First-principles data

* bare Co(0001) slab, recoil ejection of Co from the surface, single trajectory, 6.708 eV recoil of the topmost Co atom along the outward surface normal, 9 Co–Co bonds to the substrate, cell area 0.63 nm², T = 0 K: r2SCAN molecular dynamics greatest force pulling the Co back 2.13 eV/Å, rise of the Co at the greatest force 1.66 Å, angle of its flight from the normal (as the Co comes clear) 2 degrees, kinetic energy of its lateral motion (as the Co comes clear) 0.00 eV, kinetic energy of the slab (as the Co comes clear) 0.20 eV, largest displacement in the slab (as the Co comes clear) 0.21 Å